{"compound": "isolated Ru adatom on Cu(111) with 25% Zr in the top layer", "method": "transition-state theory on r²SCAN+rVV10", "remark": "not checked against measurements; the adatom is metastable, as it's lower once it enters or rearranges the surface; the added element's arrangement is assumed; the prefactor is assumed, and may be tenfold off", "exchange frequency per pathway with a surface atom at 25 °C [s⁻¹]": 0.70, "exchange frequency per pathway with a surface atom at 100 °C [s⁻¹]": 220, "exchange frequency per pathway with a surface atom at 250 °C [s⁻¹]": 160000, "exchange frequency per pathway with a surface atom at 400 °C [s⁻¹]": 6.1e+06}
{"compound": "a single Ru adatom on W(100)", "method": "transition-state theory on r²SCAN+rVV10", "remark": "this method missed its lab check on barriers; the slab's magnetism may be an artefact; the prefactor is assumed, and may be tenfold off", "exchange frequency per pathway with a surface atom at 25 °C [s⁻¹]": 4.2e-19, "exchange frequency per pathway with a surface atom at 100 °C [s⁻¹]": 6.4e-13, "exchange frequency per pathway with a surface atom at 250 °C [s⁻¹]": 7.1e-06, "exchange frequency per pathway with a surface atom at 400 °C [s⁻¹]": 0.058}
{"compound": "isolated Ru adatom on Mo(110) with 25% Sb in the top layer", "method": "transition-state theory on RPBE with r²SCAN+rVV10's prefactor", "remark": "not checked against measurements; the adatom is partly embedded, or the surface buckles under it; the added element's arrangement is assumed; the prefactor is assumed, and may be tenfold off", "exchange frequency per pathway with a surface atom at 25 °C [s⁻¹]": 1.3e+08, "exchange frequency per pathway with a surface atom at 100 °C [s⁻¹]": 8.8e+08, "exchange frequency per pathway with a surface atom at 250 °C [s⁻¹]": 8e+09, "exchange frequency per pathway with a surface atom at 400 °C [s⁻¹]": 2.7e+10}